baddeleyite-type hafnium dioxide, Lu-W pair (Lu(Hf)–W(Hf)), charge -1, spin 1, about C1 symmetry, nucleus: Hf with 7 O at 2.05 to 2.25 Å, 3.41 Å from the atom with the most spin / r2SCAN on HSE06 geometries (remark: hardly checked against measurements for such a metal; the isotropic part lacks core polarization) / ¹⁷⁷Hf Fermi contact hyperfine interaction: 8.02 MHz / ¹⁷⁷Hf anisotropic hyperfine parameter b (A∥ = a + 2b): -0.23 MHz